Calculated properties

With HSE03, we obtain for Mo3GaC2 in P63/mmc a density of states within about 0.4 eV of the Fermi energy of 0.575 states/eV per atom.
Calculations on Ca2ReO4 in I4/mmm, No. 139 (using the Ca2MnO4 cell parameters) with r2SCAN+rVV10 yield a density of states within about 0.2 eV of the Fermi energy of 0.218 states/eV per atom.
With PBEsol, we obtain for Ti4Mn3Ru in Pmmm, No. 47 (-1.6% (001) biaxial strain) a magnetization M of 0.18 μ_B/atom.
With r2SCAN, we obtain for WMo4Al3 in I4/mcm (on the lattice of WMo4Si3) a mean NN distance of 2.511 Å and an average of the 10 shortest interatomic distances from the Al site of 2.647 Å.
Calculations on CeYCu4In2 in P4/mmm, No. 123 with MACE-MPA-0 (machine-learned potential) yield a bulk modulus K of 86 GPa.
With mBEEF, we obtain for V4Pd in Fmmm, No. 69 (pressure: 12 GPa) a calculated electronic band gap of 0.00 eV.
Calculations on CdI2-type SiS2 in P-3m1 (at 8 GPa) with r2SCAN+D3(BJ) yield a directionally averaged hole effective mass (harmonic mean) of 0.480 m_0.
Calculations on GaAlSe2 in P-6m2, No. 187 (-3% (0001) biaxial strain) with r2SCAN+rVV10 yield a mean atomic volume of 23.7 Å³ per atom.
Calculations on Mn4Co8SnPb3 in Pm-3m, No. 221 (uniaxially strained by +0.8% along [001]) with PBEsol+DMFT yield a largest screened d-shell local moment in the paramagnetic phase of 3.623 μ_B and a highest instantaneous on-site magnetic moment of the d electrons of 3.755 μ_B.
With PBEsol, we obtain for Zr3GaN in Cmcm, No. 63 a mean atomic volume of 16.7 Å³ per atom.
With r2SCAN, we obtain for tetragonal calcium titanium trioxide perovskite (+2.25% shear deformation between [100] and [001]) a ΔE vs. the undeformed cell of 2.131 meV/atom and a tangential stress of 2.657 GPa.
Calculations on Ru3Pt2NiAl2 in P4/mmm, No. 123 with PBEsol yield a mass density of 12.55 g/cm³, a mean NN distance of 2.595 Å, a lattice constant a of 2.755 Å, a c of 14.05 Å and an average of the 12 shortest interatomic distances from the Pt site of 2.732 Å.
With r2SCAN, we obtain for FePdNi in I4mm, No. 107 an energy relative to the C2/m phase of 13.57 meV/atom, a VRH Poisson's ratio of 0.344, a polycrystalline longitudinal sound velocity of 5.331 km s⁻¹, an aggregate shear-wave velocity VS of 2.603 km s⁻¹ and a θD from elastic constants of 374.0 K.
Calculations on H2Ca2O3 in P-3m1, No. 164 (uniaxially strained by -0.8% along [11-20]) with HLE17 (remark: doubtful) yield a directionally averaged hole effective mass (harmonic mean) of 2.075 m_0.
With PBEsol, we obtain for RhCu4Al5 in C2/m, No. 12 (+3% (010) biaxial strain) a calculated electronic band gap of 0.00 eV.
With MS2, we obtain for AuAl in P213 a mean atomic volume of 16.2 Å³ per atom.
With HSE06, we obtain for Sc2Al3SiGe in P-1, No. 2 ((001) in-plane biaxial strain of +4.5%, no out-of-plane cell relaxation) a density of states within about 0.4 eV of the Fermi energy of 0.273 states/eV per atom.
Calculations on PtRhNi in P3m1, No. 156 with PBEsol+DMFT yield a calculated electronic band gap of 0.00 eV.
With optPBE-vdW, we obtain for MgCd3Se4 in C2/m, No. 12 a mean atomic volume of 23.4 Å³ per atom.
With LDA, we obtain for C14H12F4At2N2 in P21/c, No. 14 (remark: doubtful) an effective mass of electrons of 2.07 m_0.
With PBEsol, we obtain for Ba2I3Br in P-3m1, No. 164 a directionally averaged hole effective mass (harmonic mean) of 0.661 m_0.
With r2SCAN0, we obtain for SrAgTeBr in P4/nmm a calculated minimum vertical band gap of 2.901 eV.
Calculations on C7H5Br2NO2 in P-1 (-2% uniaxial strain along [001]) with optB88-vdW yield a directionally averaged hole effective mass (harmonic mean) of 2.871 m_0.
With r2SCAN, we obtain for B5PAs3Sb in R3m, No. 160 a lattice constant a of 3.421 Å, a c of 41.94 Å, a mass density of 5.058 g/cm³, a mean NN distance of 2.054 Å, a minimum first-shell coordination distance d_min of P of 1.953 Å and a longest P–neighbour distance in the first coordination sphere of 2.069 Å.